Computed values

When NaCa3Ta2O9 (P-3m1) (on the lattice of NaBa3Ta2O9) is calculated with DFT-PBEsol, the DOS near E_F (about ±0.4 eV) is 0.551 states/eV per atom.
We ran DFT-r2SCAN on Fe6GaIn (P4/mmm) (on the lattice of Fe6GaAl) and found that its second-order elastic constant C13 is 188.4 GPa, its second-order elastic constant C33 is 255.3 GPa, its second-order elastic constant C44 is 147.2 GPa, its max. atomic spin moment m_s is 2.570 Bohr magnetons and its ν_H is 0.351.
We ran SevenNet-0 (machine-learned potential) on orthorhombic Ba3SnTe4 (#25) and found that its softest optical mode frequency at q = 0 (negative if unstable) is 20.98 cm-1.
We ran DFT-r2SCAN on cubic NbFe4Co (#216) and found that its total magnetic moment per atom is 1.66 Bohr magnetons per atom.
When monoclinic Ba2LaTaO6 (#12) (-1% strain applied along the [100] axis) is calculated with DFT-r2SCAN, the strain energy per atom is 0.911 meV atom⁻¹ and the σ_uniaxial (tensile > 0) is -1.642 GPa.
We ran DFT-PBEsol on orthorhombic Ti3Mo5 (#44) and found that its Debye temperature derived from elastic moduli is 328.2 K.
We ran AM05 on NiV2Ge2 (C2/m) (remark: doubtful: the average over energy may be far from the value at the Fermi level itself, and can even change the other way) and found that its DOS near E_F (about ±0.2 eV) is 0.747 states/eV per atom.
When InGa3P4 (P-4m2) is calculated with GW (G0W0 from PBE), the theoretical minimum direct band gap is 1.996 eV.
We ran MACE-MPA-0 (machine-learned potential) on Mg3Pd3P4 (P-43m) and found that its V/N is 19.4 Å³ per atom.
We ran PBEsol+D3(BJ) on trigonal NaCu2LaSb2 (#164) (remark: doubtful: it includes the strain energy of another functional's geometry) and found that its formation energy is -0.50 eV per atom.
We ran DFT (LDA) on orthorhombic Na2FeH4 (#69) (parallel spins) and found that its V/N is 8.9 Å³ per atom.
We ran DFT-PBEsol on tetragonal NbMn3Pd12 (#123) and found that its formation energy is -0.27 eV per atom.